At the HSE06 level, Cu4SiGeS6 [P1] shows a density ρ of 4.180 g/cm^3, a nearest-neighbor distance averaged over all atoms of 2.198 angstrom, a unit-cell edge length a of 6.392 angstrom, a lattice parameter b of 6.359 angstrom, a unit cell dimension c of 6.465 angstrom and an average distance d_avg from Si to the 4 nearest atoms of 2.153 angstrom.

At the r²SCAN level, the Pt-Pd-Cd-Ag compound Pt2Pd12CdAg [I4/mmm] shows a density ρ of 12.74 g/cm^3, a nearest-neighbor distance averaged over all atoms of 2.772 angstrom, a unit-cell edge length a of 5.557 angstrom, a unit cell dimension c of 15.93 angstrom, an average distance d_avg from Cd to the 12 nearest atoms of 2.809 angstrom and an average distance d_avg from Ag to the 12 nearest atoms of 2.804 angstrom.

At the rev-vdW-DF2 level, ordered Zr2Si0.5Ge0.5AsTe2 [I-42m] shows a density ρ of 7.145 g/cm^3, a nearest-neighbor distance averaged over all atoms of 2.853 angstrom, a unit-cell edge length a of 5.491 angstrom, a unit cell dimension c of 17.35 angstrom, an average distance d_avg from Ge to the 8 nearest atoms of 2.802 angstrom and an average distance d_avg from Si to the 8 nearest atoms of 2.788 angstrom.

At the r2SCAN+D3(BJ) level, W3VSe5Te3 [Pm] shows a density ρ of 8.540 g/cm^3, a nearest-neighbor distance averaged over all atoms of 2.556 angstrom, a unit-cell edge length a of 5.870 angstrom, a lattice parameter b of 3.391 angstrom, a unit cell dimension c of 13.48 angstrom and a conventional unit cell angle β of 90.39 degrees.

According to PBEsol, CdAl4Sb2As2Se [Pm] has a density ρ of 4.366 g/cm^3, a nearest-neighbor distance averaged over all atoms of 2.519 angstrom, a unit-cell edge length a of 7.272 angstrom, a lattice parameter b of 4.212 angstrom, a unit cell dimension c of 17.37 angstrom and a conventional unit cell angle β of 97.98 degrees.

According to HSE06, Zr3GeO8 [P-43m] has a density ρ of 6.117 g/cm^3, a nearest-neighbor distance averaged over all atoms of 1.955 angstrom, a unit-cell edge length a of 5.049 angstrom, an average distance d_avg from Ge to the 6 nearest atoms of 2.063 angstrom and an average distance d_avg from Zr to the 6 nearest atoms of 2.172 angstrom.

At the PBEsol level, yttrium neptunium hydride (Y3NpH8) [Pm-3m] (remark: not the ground state) shows a density ρ of 6.185 g/cm^3, a nearest-neighbor distance averaged over all atoms of 2.233 angstrom, a unit-cell edge length a of 5.160 angstrom, an average distance d_avg from Np to the 8 nearest atoms of 2.240 angstrom and an average distance d_avg from Y to the 8 nearest atoms of 2.233 angstrom.

At the PBEsol level, the Nb-V-Cr compound Nb5VCr2 [C2] shows a density ρ of 8.341 g/cm^3, a nearest-neighbor distance averaged over all atoms of 2.614 angstrom, a unit-cell edge length a of 5.385 angstrom, a lattice parameter b of 8.863 angstrom, a unit cell dimension c of 5.509 angstrom and a conventional unit cell angle β of 110.3 degrees.